Compound & Symmetry & System & Theory & Remark & Aluminum-27 A-tensor principal value closest to zero [MHz] & Intermediate-magnitude principal value of the ²⁷Al hyperfine tensor [MHz] & Largest-magnitude principal value of the ²⁷Al hyperfine tensor [MHz] \\
\hline
wurtzite AlN & P63mc & Be on Al's site next to Zr on Al's site, charge +1, spin 1/2, about C1 symmetry, nucleus: Al with 4 N at 1.87 to 1.89 Å, 1.88 Å from the atom with the most spin & DFT-HSE06 & the isotropic part lacks core polarization & -25.6 & -28.7 & -29.4 \\
corundum (Al2O3) & - & Na atom occupying an Al lattice site (Na(Al)), charge +1, spin 3/2, about C3 symmetry, nucleus: Al with 6 O at 1.81 to 2.03 Å, 1.88 Å from the atom with the most spin, mean of 3 alike & DFT-HSE06 & the ground state is unsure; the isotropic part lacks core polarization & -8.51 & -9.51 & -9.66 \\